Calculations on CuMnO<sub>2</sub> (P-1) (+2% uniaxial strain along [100], other dimensions held) with DFT-PBEsol yield a magnetic moment per atom of 0.00 μB per atom.
With MACE-MPA-0 (machine-learned potential), we obtain for In<sub>5</sub>P<sub>2</sub>As<sub>2</sub>Sb (C2) a Debye temperature Θ<sub>D</sub> from the average sound velocity of 224.5 K.
With MACE-MPA-0 (machine-learned potential), we obtain for TaNb<sub>2</sub>W<sub>4</sub>Mo (R-3m) an elastic stiffness constant C<sub>44</sub> of 132.1 GPa, a ν<sub>H</sub> of 0.342, a longitudinal sound speed in the polycrystalline material of 5.442 km s⁻¹, a speed of sound (shear waves, polycrystal) of 2.664 km s⁻¹ and a Debye temperature Θ<sub>D</sub> from the average sound velocity of 348.1 K.
Calculations on KBaP (F-43m) with DFT-r2SCAN yield a threshold energy for strong absorption (10 per micrometer) of 2.303 eV, a reflectance (589 nm) of 26.19 %, a refractive index at 589 nm of 3.072, a 589 nm extinction coefficient of 0.259 and a 193 nm extinction coefficient of 1.042.
Calculations on ThZrTiO<sub>6</sub> (Cm) (-0.8% uniaxial strain along [100]) with DFT-HSE06 yield a theoretical E<sub>gap</sub> of 5.03 eV.
With DFT-HSE06, we obtain for ScCsSe<sub>2</sub>O<sub>8</sub> (P-3m1) (on the lattice of ScTlSe2O8) an electron band mass of 0.61 m0.
With sX-LDA, we obtain for Sn2HfF8 (C2/m) a theoretical E<sub>gap</sub> of 4.71 eV.
Calculations on NaHSe (P21/m) with SevenNet-0+D3(BJ) (machine-learned potential) yield a bulk elastic modulus of 18 GPa.
With PBEsol+DMFT, we obtain for Mn<sub>4</sub>NiAl<sub>5</sub> (P4/mmm) (-1% biaxial strain in the (100) plane) a theoretical E<sub>gap</sub> of 0.00 eV.
Calculations on RuCo<sub>2</sub>NiGe<sub>2</sub> (P3m1) (on the lattice of RuCo2NiSi2) with PBEsol+DMFT yield a largest persistent d-electron local moment in the paramagnet of 0.242 μ_B, a max. instantaneous d moment of 1.407 μ_B and a quasiparticle mass enhancement factor m*/m<sub>b</sub> of 1.548.
With optPBE-vdW, we obtain for Zr<sub>2</sub>TiNi<sub>2</sub>Si<sub>3</sub> (Cmc2<sub>1</sub>) a DOS near E<sub>F</sub> (about ±0.4 eV) of 0.601 states/eV per atom.
Calculations on Zr<sub>3</sub>PtS<sub>2</sub>Se<sub>6</sub> (P2/m) with HSE06+D3 yield a mean distance d<sub>avg</sub> of the 6 nearest atoms from the Zr site of 2.661 angstrom.
With MACE-MPA-0 (machine-learned potential), we obtain for Ir2AgRh3Ni2Al8 (Amm2) an arithmetic mean of the Voigt and Reuss shear moduli of 71.37 GPa, a Hill-averaged Young's modulus of 189.4 GPa, a ν<sub>H</sub> of 0.327, a longitudinal sound speed in the polycrystalline material of 5.651 km s⁻¹, a speed of sound (shear waves, polycrystal) of 2.865 km s⁻¹ and a Debye temperature Θ<sub>D</sub> from the average sound velocity of 401.1 K.
Calculations on Zr<sub>2</sub>AlB (R-3m) with PBEsol+SOC yield an E<sub>form</sub> of -0.38 eV atom⁻¹.
With MACE-MPA-0 (machine-learned potential), we obtain for TaRu<sub>2</sub>Al<sub>5</sub> (I4/mmm) an arithmetic mean of the Voigt and Reuss shear moduli of 84.10 GPa, a Hill-averaged Young's modulus of 213.4 GPa, an elastic stiffness constant C<sub>11</sub> of 255.2 GPa, an elastic stiffness constant C<sub>12</sub> of 101.7 GPa, an elastic stiffness constant C<sub>13</sub> of 115.5 GPa and an elastic stiffness constant C<sub>33</sub> of 210.4 GPa.
Calculations on BaSr<sub>3</sub>Au<sub>4</sub>Pb<sub>4</sub> (C2/m) with TPSS (remark: doubtful: it includes the strain energy of another functional's geometry) yield an E<sub>form</sub> of -0.52 eV atom⁻¹.
With SOGGA11, we obtain for Sc<sub>4</sub>Pd<sub>4</sub>Cu<sub>4</sub>Ga<sub>2</sub>AlIn (I-42m) a cell volume per atom of 16.7 Å³ per atom.
Calculations on Ca<sub>2</sub>FeO<sub>3</sub> (Immm) with DFT-PBEsol yield an E<sub>form</sub> of -2.41 eV atom⁻¹.
With EAM (force field), we obtain for Co<sub>5</sub>Cu<sub>3</sub> (R-3m) (+2.25% biaxial strain in the (0001) plane, other dimensions held) a strain-induced change in total energy of 12.13 meV/atom and an average in-plane normal stress (+ tensile, − compressive) of 6.927 GPa.
Calculations on α-UH2O4 with DFT-PBEsol (remark: without LO-TO splitting) yield a top zone-centre optical mode of 3211 cm^-1.
Calculations on NbW4CrN6 (P-6m2) (spins alternating (0001) planes) with DFT-HSE06 yield a theoretical E<sub>gap</sub> of 0.00 eV.
With r2SCAN+D3(BJ), we obtain for C<sub>10</sub>H<sub>15</sub>N<sub>3</sub>S<sub>8</sub> (P1) (remark: doubtful) an electron band mass of 3.04 m0.
With DFT-r2SCAN, we obtain for Li2MnSiSe4 (I-42m) a cell volume per atom of 23.1 Å³ per atom.
Calculations on Fe5Si (P-62m) (+0.5% biaxial strain in the (0001) plane) with BLYP yield a DOS near E<sub>F</sub> (about ±0.2 eV) of 1.190 states/eV per atom, a near-E<sub>F</sub> spin polarization of -51.73 % and a largest atomic spin magnetic moment of 2.395 μ_B.